Simulation summary

Calculations on the aqueous conversion of [Al(C6H8N3O2)(H2O)3]²⁺ (octahedral, singlet, ligand bound by 1 amine N, 1 carboxyl O and 1 ring N, protonated at ring N) to [Al(C6H10N3O2)(OH)2(H2O)2]²⁺ (trigonal bipyramidal, singlet, ligand bound by 1 carboxyl O, protonated at amine N and ring N ×2) (balanced by liquid water; ligand, in any protonation state: L-histidinate) with ωB97M-V/SMD//B3LYP-D4 with 12 explicit outer waters and a learned potential's vibrations (remark: not checked against measurements; unsure by about 10 kJ/mol) yield a standard Gibbs energy difference (products − reactants) at 25 °C of 33.0 kJ mol⁻¹.
Calculations on the aqueous conversion of [Zn(C3H2O4)(H2O)4] (octahedral, singlet, ligand bound by 2 carboxyl O) to [Zn(C3H2O4)(H2O)3] (trigonal bipyramidal, singlet, ligand bound by 2 carboxyl O) (balanced by liquid water; ligand, in any protonation state: malonate) with r2SCAN-D4/SMD//B3LYP-D4 with no outer waters (remark: not checked against measurements) yield a standard Gibbs energy difference (products − reactants) at 25 °C of 4.8 kJ mol⁻¹.
Calculations on the aqueous conversion of [Cu(NH2OH)(OH)(H2O)3]⁺ (square pyramidal, doublet, ligand bound by 1 amine N, protonated at O on N) to [Cu(NH2OH)(OH)(H2O)2]⁺ (square planar, doublet, ligand bound by 1 amine N, protonated at O on N) (balanced by liquid water; ligand, in any protonation state: hydroxylamine) with PBE0-D3(BJ)/SMD//B3LYP-D4 with no outer waters (remark: not checked against measurements) yield a standard Gibbs energy difference (products − reactants) at 25 °C of 7.7 kJ mol⁻¹.
With ωB97M-V/SMD//B3LYP-D4 with no outer waters, we obtain for the aqueous conversion of [CoF3(H2O)3] (octahedral, singlet) to [CoF3(H2O)3] (octahedral, quintet) (remark: not checked against measurements) a standard Gibbs energy difference (products − reactants) at 25 °C of -12.1 kJ mol⁻¹.